formula & system & theory & remark & ¹⁷O NMR quadrupolar coupling parameter C_Q [MHz] & asymmetry parameter of the nuclear quadrupole interaction \\
\hline
a-InGaZnO4 & O atom (bonded to 3 In and 1 Zn; 2.89 Å from the defect) at interstitial H (charge +1; as a hydroxyl; nearest metals Zn at 2.3 Å, In at 2.5 Å, In at 2.6 Å, Ga at 2.8 Å and Zn at 3.0 Å) & DFT (r2SCAN) & such values missed their lab check; a learned potential made the glass & -1.75 & 0.45 \\